DFT-r2SCAN run on CsF₆LaRb₂ (No. 12) finished: mean Bader basin volume (Cs) = 37.5 Å³, mean Bader basin volume (Rb) = 28.8 Å³, mean Bader basin volume (La) = 19.4 Å³, mean Bader basin volume (F) = 19.8 Å³
DFT-r2SCAN run on In3Si23 (Pm-3n) finished: mean Bader basin volume (In) = 26.9 Å³, mean Bader basin volume (Si) = 19.4 Å³
DFT-r2SCAN run on O₆Ru₂Zn (No. 136) finished: mean Bader basin volume (Zn) = 8.4 Å³, mean Bader basin volume (Ru) = 9.8 Å³, mean Bader basin volume (O) = 11.3 Å³
DFT-r2SCAN run on Al₅Ca₂Pd₃ (No. 72) finished: mean Bader basin volume (Ca) = 13.8 Å³, mean Bader basin volume (Pd) = 31.0 Å³, mean Bader basin volume (Al) = 13.6 Å³
DFT-r2SCAN run on Ba₂CrS₆Ta (No. 225) finished: mean Bader basin volume (Ba) = 25.6 Å³, mean Bader basin volume (Cr) = 9.5 Å³, mean Bader basin volume (Ta) = 11.7 Å³, mean Bader basin volume (S) = 25.3 Å³
DFT-r2SCAN run on Ta4AlC2As (P-6m2) finished: mean Bader basin volume (Ta) = 13.8 Å³, mean Bader basin volume (Al) = 17.5 Å³, mean Bader basin volume (C) = 11.3 Å³, mean Bader basin volume (As) = 18.9 Å³
r²SCAN+rVV10 run on orthorhombic S₂Si finished: mean Bader basin volume (Si) = 5.7 Å³, mean Bader basin volume (S) = 33.6 Å³
r²SCAN+U run on ClCuErO₆Te₂ (No. 14) finished: mean Bader basin volume (Er) = 12.3 Å³, mean Bader basin volume (Cu) = 10.7 Å³, mean Bader basin volume (Te) = 20.4 Å³, mean Bader basin volume (Cl) = 32.0 Å³, mean Bader basin volume (O) = 14.0 Å³